| Formula | System | Functional | Remark | Result |
|---|---|---|---|---|
| α-cristobalite SiO2(101) with 4.9 OCH3 per nm² | etch step (*O)3Si(OCH3) + HF(g) + NH3(g) → (*O)2SiF(OCH3) + *OH + NH3(g) (HF breaking the Si-O back bond, with NH3 as the proton's relay), 1.63 nm² cell | r2SCAN+rVV10 | this method missed its lab check on barriers | activation barrier (from the adsorbed state) 0.90 eV; transition-state energy (relative to the separated reactants) -0.28 eV; reverse barrier (from an intermediate) 0.16 eV |
| GaSb (110) surface, otherwise clean | reaction C(CH3)3* → H* + CH2C(CH3)2(g) (β-hydride elimination; the group's β H atom goes to a surface Sb atom that is bonded to its site) at two bonded surface atoms (Ga-C(CH3)3 and bare Sb), 1.58 nm² cell | HSE06-D3(BJ)//r2SCAN+rVV10 | not checked against measurements; a lower path may exist | activation barrier (from the start of the path) 1.90 eV; reverse barrier (from the adsorbed products) 0.52 eV |
| otherwise uncovered germanium (001) surface with 2×1 periodicity | reaction PH* → P* + H* (decomposition of an adsorbed fragment; the group's H moves to a surface Ge atom that is bonded to its site) bridging neighbouring atoms of two dimers in one row (Ge and Ge), 2.56 nm² cell | r2SCAN+rVV10 | this method missed its lab check on barriers; other bonds change too; the forward barrier counts from a state in which a bond has already changed; the surface rearranged as it relaxed | activation barrier (from the start of the path) 1.33 eV; reverse barrier 0.70 eV |
| non-crystalline InGaZnO4 | reaction In-O + NH3 → In-NH2 + H-O of one molecule with one In-O bond, at one 2.09 Å bond picked for a low transition state, with the attacked In bonded to 5 O, and the leaving O to 1 Zn and 2 In at angles of 93° and 132° to the bond | rev-vdW-DF2 on r2SCAN+rVV10 geometries | barely checked against measurements; a learned potential made the glass; other bonds change too; probably about 0.2 eV too low, to judge by coupled cluster on molecules; the search is unsure in glasses with a metal; a higher saddle may lie on the way | activation barrier (from the molecule's lowest state beside the bond) 0.58 eV |
| clean InN(10-10) | reaction NH3(g) → NH2* + H* (dissociative adsorption; NH2 goes to the In atom and H to the N atom) at two top atoms that face each other across a trough (bare In and bare N), 1.61 nm² cell | RPBE//r2SCAN+rVV10 | r2SCAN+rVV10 missed its lab check on barriers | activation barrier (from the adsorbed state) 0.14 eV; transition-state energy (relative to the separated reactants) -0.75 eV; reverse barrier 0.36 eV |
| amorphous Si3N4 surface terminated with 4.3 NH2 and 4.3 NH per nm² | etch step (*N)2SiF2 + HF(g) + NH3(g) → (*N)SiF3 + *NH + NH3(g) (HF breaking the Si-N back bond, with NH3 as the proton's relay; once the site has reacted with 1 HF), at the Si that starts bonded to F at 1.59, F at 1.60, N at 1.71 and N at 1.73 Å, whose 1.71 Å bond breaks, 1.16 nm² cell | RPBE//r2SCAN+rVV10 | r2SCAN+rVV10 missed its lab check on barriers; a lower path may exist; its edge-sharing tetrahedra may be unusually reactive; one patch of a glass that a learned potential made; one site of one small amorphous model; the surface is metastable, as it has a lower form | activation barrier (from the adsorbed state) 1.13 eV; transition-state energy (relative to the separated reactants) 0.67 eV; reverse barrier (from the adsorbed products) 1.13 eV |
| chlorine-passivated Si(100)-2×1 surface with one chlorine atom on each dimer atom | etch step (*Si)2(*SiCl)Si• + PF5(g) → (*Si)2(*SiCl)SiF + PF4(g) (the dangling bond taking F from PF5), 1.18 nm² cell | RPBE//r2SCAN+rVV10 | r2SCAN+rVV10 missed its lab check on barriers; semilocal DFT tends to lower or remove radicals' barriers | activation barrier (from the adsorbed state) 0.86 eV; transition-state energy (relative to the separated reactants) 0.97 eV; reverse barrier (from the adsorbed products) 1.28 eV; overall barrier (largest rise from any state to a later one, desorption included) 0.97 eV |
| adsorbate-free TiN(100) | reaction AlEt3 → AlEt2* + Et* (dissociative adsorption), 1.16 nm² cell | rev-vdW-DF2//r2SCAN+rVV10 | r2SCAN+rVV10 missed its lab check on barriers | activation barrier (from the adsorbed state) 1.24 eV; transition-state energy (relative to the separated reactants) -0.66 eV; reverse barrier 0.02 eV |
| uncovered Ta(110) surface | reaction SiCl4 → SiCl3* + Cl* (dissociative adsorption), 1.23 nm² cell | r2SCAN+rVV10 | this method missed its lab check on barriers | activation barrier (from the adsorbed state) 0.11 eV; transition-state energy (relative to the separated reactants) -0.40 eV; overall barrier (largest rise from any state to a later one) 0.11 eV |
| hydroxylated β-Ga2O3(010), with 5.8 terminal OH and 5.8 bridging OH per nm² | reaction O-H* + GaMe2(OiPr) → O-GaMe(OiPr)* + CH4 (first ligand exchange), 1.37 nm² cell | r2SCAN+rVV10 | this method missed its lab check on barriers; a higher saddle may lie on the way; other bonds change too | activation barrier (from the adsorbed state) 1.29 eV; transition-state energy (relative to the separated reactants) -0.74 eV; reverse barrier (from the adsorbed products) 1.89 eV; overall barrier (largest rise from any state to a later one, desorption included) 1.29 eV |
| hydrogen-terminated AlN(0001) surface | reaction AlCH3(g) + H* → AlH(CH3)* (insertion in a surface bond) at a surface Al atom, H on three top atoms in four, 1.00 nm² cell | RPBE//r2SCAN+rVV10 | not checked against measurements | activation barrier (from the adsorbed state) 1.34 eV; transition-state energy (relative to the separated reactants) -1.24 eV; reverse barrier 0.75 eV |
| bare monoclinic HfO2(-111) | reaction TiCl3* → TiCl2* + Cl* (further dissociation; following TiCl4 → TiCl3* + Cl*; the grafted Ti is bonded to two O of the surface), 1.31 nm² cell | HSE06-D3(BJ)//r2SCAN+rVV10 | not checked against measurements | activation barrier 0.07 eV; reverse barrier 0.20 eV |